DFT results

compound & space group & functional & volume [Å³/atom] \\
\hline
TiTaNbW & F-43m & r2SCAN & 17.1 \\
BiIrS2 & R-3m & r2SCAN & 22.2 \\
manganese chromium sulfide Mn₂Cr₁₃S₂₀ & P1̄ & r2SCAN & 17.1 \\
Mg₂MnPd₈ intermetallic & C2/m & r2SCAN & 15.2 \\
Rb2PbCl2F4 & I4/mmm & r2SCAN+rVV10 & 26.3 \\
yttrium magnesium sulfide Y₆Mg₂₃S & Fm3̄m & r2SCAN & 24.0 \\
Rh2Pd4Pt5 & C2/m & r2SCAN & 15.0 \\
BaGaAl intermetallic & Cm & r2SCAN & 28.0 \\